Calculated properties

formula; space group; system; experiment; theory; energy of formation [eV per atom]
NaPS3; C2221; -; -; r2SCAN; -0.69
Bi₂CoFeO₆; P4mm; -; -; PBEsol; -1.17
vanadium dioxyfluoride (VO₂F); C2; -; -; r2SCAN+rVV10; -2.61
RbSeBr₃; P2₁/m; -; -; r2SCAN+rVV10; -0.86
Sr₃CuZnP₃; R3; -; -; r2SCAN+rVV10; -1.01
potassium hexafluorovanadate(V) (KVF₆); R3̄; -; -; r2SCAN+U; -2.99
CeFe₈Co₄; I4/mmm; -; -; r2SCAN; -0.06
rubidium auride (RbAu); Pm3̄m; -; -; HSEsol; -0.11
HBO; R32; -; B3O3H3 (boroxin): formation enthalpy = -1262 kJ/mol (298 K); r2SCAN; -1.33
SrGa₃; P6₃/mmc; nonmagnetic calculation; -; PBE; -0.38
Li₂Ni₃MnO₈; R3̄m; -; -; r2SCAN; -1.56
BaSbN; Pnma; -; -; r2SCAN+rVV10; -0.59
RbSmSe₂; R3̄m; -; -; r2SCAN+rVV10; -2.03
Sr₃CrRh₂O₉; P4/mmm; -; -; r2SCAN; -2.07
KH₃C₂O₆; R3̄; -; -; r2SCAN+rVV10; -1.43
K2LiAlH6; P-3m1; -; -; r2SCAN; -0.35
K₄Zn₃Sb₃; R3m; -; -; r2SCAN+rVV10; -0.43
terbium iron garnet (Tb₃Fe₅O₁₂); Ia3̄d; -; -; r2SCAN+U; -2.60
CuCoO₂(OH)₂; Pm; -; -; r2SCAN+rVV10; -1.06
beryllium chloride (BeCl₂); Pn3̄m; -; BeCl2 (α): formation enthalpy = -490.4 kJ/mol, or -1.694 eV/atom (298 K); r2SCAN0; -1.65
Cs5PtAu3; Cmcm; -; -; r2SCAN; -0.23
SrRu2Sb2; I4/mmm; -; -; r2SCAN; -0.51
RbCrF₄; P4/mbm; -; -; r2SCAN+rVV10; -3.18
EuBi₂O₄I; P4/mmm; -; -; r2SCAN; -1.88
silver metaphosphate (AgPO₃); I4₁; -; -; PBE; -1.50
EuPdPt; Cmcm; -; -; r2SCAN; -0.88
LaPd₂In; P6₃/mmc; -; -; PBE; -0.79
CdCr₂Te₄; Fd3̄m; -; -; r2SCAN; -0.49
silver indium telluride (AgInTe₂); I4̄2d; -; formation enthalpy = -123 kJ/mol; HSE06+D3; -0.30
HfTi₃Al₂; P6̄m2; -; -; r2SCAN; -0.34
Rb2HgSe2; Ibam; -; -; r2SCAN; -1.00
Cs₂Fe₂O₃F₂; R32; -; -; r2SCAN; -2.17